First-principles data

At the PET-OMAD-S (machine-learned potential) level, Ag substituting for Pd in PdNi2Sn [P4/mmm] (1 in 8) shows a substitution energy of 1.06 eV. According to hybrid DFT (HSE06), Ge<sub>As</sub> in chalcopyrite ZnSnAs<sub>2</sub> (1 of 16 replaced) (remark: doubtful: it includes the strain energy of another functional's geometry) has a substitution energy of 1.44 eV. According to DFT (PBEsol), Pd<sub>Ni</sub> in NiCo<sub>2</sub>Ge<sub>2</sub> [P-6m2] (1 of 6 replaced) (remark: not the ground state) has a substitution energy of 0.91 eV. At the DFT (PBEsol) level, Lu substituting for Mg in geikielite (MgTiO3) [R-3] (1 in 8) shows a substitution energy of -0.72 eV. At the hybrid DFT (HSE06) level, Rb<sub>Cs</sub> (next to 2 Br, 3 Cl and 1 H) in Cs<sub>4</sub>HCl<sub>2</sub>Br [P2/m] (1 of 16 replaced) (remark: doubtful: it includes the strain energy of another functional's geometry) shows a substitution energy of 0.06 eV. At the AM05 level, N substituting for O (site 2 of 2) in LaAuOS [P21] (1 in 8) (remark: doubtful: it includes the strain energy of another functional's geometry) shows a substitution energy of 4.94 eV. At the MACE-MPA-0 (machine-learned potential) level, W<sub>In</sub> (6-fold site) in In<sub>3</sub>S<sub>4</sub> [I4<sub>1</sub>/amd] (1 of 12 replaced) (remark: doubtful) shows a substitution energy of 1.11 eV. At the DFT (PBEsol) level, Cd<sub>Zn</sub> in Pt<sub>2</sub>PdZn<sub>4</sub> [I4/mmm] (1 of 16 replaced) shows a substitution energy of 0.48 eV. According to MACE-MPA-0 (machine-learned potential), I<sub>Te</sub> in BaAg<sub>3</sub>Te<sub>3</sub> [R-3] (1 of 12 replaced) has a substitution energy of -1.26 eV. According to optB88-vdW, Ti<sub>Cr</sub> in beta-Cr<sub>2</sub>N (1 of 18 replaced) (remark: doubtful: it includes the strain energy of another functional's geometry) has a substitution energy of -1.63 eV. According to DFT (r2SCAN), Ir substituting for Zn in zinc-blende ZnSe [F-43m] (1 in 16) has a substitution energy of 3.57 eV. At the DFT (r2SCAN) level, Li<sub>Pd</sub> in SrPd<sub>2</sub>GeP [I4mm] (1 of 10 replaced) shows a substitution energy of -0.09 eV. According to DFT (LDA), Ga substituting for Sn in SnH2F2 [P21] (1 in 6) (remark: doubtful: it includes the strain energy of another functional's geometry) has a substitution energy of 0.92 eV. According to r2SCAN+rVV10, Se<sub>O</sub> (site 2 of 3) in SO<sub>3</sub> [P2<sub>1</sub>/c] (1 of 24 replaced) has a substitution energy of 3.26 eV. According to DFT (PBEsol), C<sub>P</sub> in Ba<sub>4</sub>GeP [P4/mmm] (1 of 4 replaced) has a substitution energy of 4.63 eV. At the DFT (PBEsol) level, Cr<sub>Al</sub> in cubic double perovskite Sr<sub>2</sub>AlTaO<sub>6</sub> (1 of 4 replaced) shows a substitution energy of 2.84 eV. At the HSE06+D3(BJ) level, Ta<sub>Hf</sub> in HfZr<sub>2</sub>S<sub>6</sub> [R-3] (1 of 4 replaced) (remark: doubtful: it includes the strain energy of another functional's geometry) shows a substitution energy of 2.53 eV. According to DFT (PBEsol), Ag<sub>Pd</sub> (site 1 of 3) in Pd<sub>2</sub>Au<sub>3</sub>Cu [C2/m] (1 of 12 replaced) has a substitution energy of -0.02 eV. At the DFT (r2SCAN) level, Zn<sub>Al</sub> in TiMo<sub>6</sub>Al [Pm-3] (1 of 4 replaced) shows a substitution energy of 0.94 eV. According to DFT (PBEsol), Cd<sub>Ag</sub> in MgLaAg<sub>2</sub> [P6<sub>3</sub>/mmc] (1 of 16 replaced) has a substitution energy of 0.00 eV. At the DFT (LDA) level, Pb<sub>Mg</sub> (site 2 of 6) in Mg<sub>4</sub>YCu [Cmmm] (1 of 32 replaced) (remark: doubtful: it includes the strain energy of another functional's geometry) shows a substitution energy of -0.80 eV. At the DFT (r2SCAN) level, I substituting for Br in RbKPdBr4 [Pmmm] (1 in 16) shows a substitution energy of 0.45 eV. At the MACE-MPA-0 (machine-learned potential) level, Ba<sub>Rb</sub> in vacancy-ordered double perovskite Rb<sub>2</sub>SnCl<sub>6</sub> [Fm-3m] (1 of 8 replaced) shows a substitution energy of -2.17 eV. At the hybrid DFT (HSE06) level, Cd<sub>Nb</sub> in δ′-NbN (1 of 18 replaced) (remark: doubtful: it includes the strain energy of another functional's geometry) shows a substitution energy of 5.32 eV.